Computed values

Ca_Mo in free-standing monolayer 2H-MoS2; r2SCAN+rVV10 (remark: such values missed their lab check); donor level (+/0) above E_v -0.13 eV; donor level (+/0) below E_c 1.90 eV; charge-state transition energy E(+1/0) on the absolute vacuum scale -6.29 eV; acceptor level (0/-) above E_v 0.86 eV; acceptor level (0/-) below E_c 0.91 eV; charge-state transition energy E(0/-1) on the absolute vacuum scale -5.30 eV
β-Ga2O3 in C2/m, substitutional Hf impurity at the Ga site paired with a substitutional Ca impurity at the Ga site, lowest-energy configuration for each charge state; HSEsol (remark: not checked against measurements); donor level (+/0) above E_v 0.47 eV; pressure coefficient of ε(+1/0) − E_V 12 meV/GPa; d(E_C − E_T)/dp, +1/0 level 33 meV/GPa
rhombohedral BaTiO3 in R3m, Ru interstitial; r2SCAN with HSE06 band edges (remark: a lower state may be missing; less sure for a partly filled d or f shell; the host's gap is unsure); transition level (4+/3+) above E_v 1.27 eV; transition level (4+/3+) below E_c 2.69 eV; donor level (+/0) above E_v 3.11 eV; donor level (+/0) below E_c 0.85 eV
sapphire (Al2O3), substitutional In impurity at the Al site, μ_tot(q = -1) = 1 μB, μ_tot(q = -2) = 0 μB; HISS (remark: one charge is never the lowest (negative U); this method missed its lab check); double acceptor level (-/2-) above E_v 8.21 eV; double acceptor level (-/2-) below E_c 1.23 eV
Aurivillius-phase SrBi2Ta2O9 in Cmc2_1, substitutional Pt impurity at the Ta site; HSE (remark: spin-orbit coupling matters here, and is left out; less sure for a partly filled d or f shell; the host's gap is unsure); donor level (+/0) above E_v 0.70 eV; donor level (+/0) below E_c 3.06 eV; acceptor level (0/-) above E_v 0.99 eV; acceptor level (0/-) below E_c 2.76 eV
interstitial Zn impurity in a-Si:H with hydrogen concentration of 10 at.%, averaged over the lowest-energy site in each cell; PBEsol on r2SCAN geometries (remark: not checked against measurements; a learned potential made the glass; charge or spin leaves the guest in some cells; a charge between them is left out, as it didn't stay on the guest); transition level (2+/0) above E_v 0.09 eV
ordered In0.25Al0.75P in P-43m, substitutional C impurity at the In site, chemically ordered alloy; HSE (remark: a charge may not be stable; the host's gap may be too narrow; this method missed its lab check); donor level (+/0) above E_v 1.71 eV; donor level (+/0) below E_c 0.69 eV; acceptor level (0/-) above E_v 1.73 eV; acceptor level (0/-) below E_c 0.67 eV
hexagonal La2O3 in P-3m1, substitutional Cu impurity at the La site, μ_tot(q = +2) = 2 μB, μ_tot(q = +1) = 1 μB; DD-r2SCAN (remark: it has rearranged away from the named sites; the same atoms are lower as another defect; the host itself traps this carrier about as well); double donor level (2+/+) above E_v 1.06 eV; double donor level (2+/+) below E_c 4.97 eV
B4 ZnO, O self-interstitial, μ_tot(q = +1) = 1 μB, μ_tot(q = 0) = 0 μB; DD-r2SCAN; donor level (+/0) above E_v 1.04 eV; donor level (+/0) below E_c 2.31 eV
α-AlF3 in R-3c, Mn interstitial; DD-RSH-CAM (remark: a lower state may be missing; less sure for a partly filled d or f shell; an unsure finite-size correction; a charge may not be stable; the carriers may be the host's own; the host's gap may be too wide; the guest may have taken a host atom's site; this method missed its lab check); transition level (5+/4+) above E_v 1.49 eV; transition level (5+/4+) below E_c 14.04 eV
diamond cubic Si, substitutional S dopant paired with a substitutional Pt dopant, lowest-energy configuration for each charge state; DD-r2SCAN (remark: the spin is unsure); donor level (+/0) above E_v 0.66 eV; pressure coefficient of ε(+1/0) − E_V -3 meV/GPa; d(E_C − E_T)/dp, +1/0 level -14 meV/GPa
free-standing Janus MoSSe ML (2H) containing Cr at one Mo site; rev-vdW-DF2 (remark: its spin or shape changed in this method; such values missed their lab check); acceptor level (0/-) above E_v 1.70 eV; acceptor level (0/-) below E_c -0.09 eV; charge-state transition energy E(0/-1) on the absolute vacuum scale -4.16 eV